Simulation summary

Fe2Pd8Sb [C2/m], (100) surface, 20.0 Å film | HSE03 | net magnetic moment μ 0.8 μB per atom
ZrTiI₅Br [Cm, no. 8] | LDA (remark: doubtful: the k-mesh, or the interpolation on it, may be too coarse) | net magnetic moment μ 0.1 μB per atom
Ag₇Zn₂Ga₂ (0 1 0) [Imm2, no. 44], 17.6 Å film | HSE06 | work function 4.2 eV
CdI2-type CaI₂, two-dimensional (2D) nanosheet, 4 layers | rVV10 | average electron effective mass 0.57 m0
In₆P₅As [Pmm2, no. 25], Zn substituting for In (site 4 of 4), 1 in 12 | r2SCAN+D3(BJ)-ATM (remark: doubtful: it includes the strain energy of another functional's geometry) | ΔE_sub 0.8 eV
C38-type MnAlGe, Ru substituting for Mn, 1 in 8 | PBEsol | ΔE_sub -0.3 eV
Y₃Au₂Ga [P4/mmm, no. 123], Ca substituting for Y (next to 4 Au and 4 Ga), 1 in 12 | r2SCAN | electronic DOS in a window of about ±0.4 eV centered on the Fermi energy 0.536 states/eV per atom
TaRhCuGa (1 1 0) [F4̄3m, no. 216], 8.6 Å film | PBEsol | work function 4.7 eV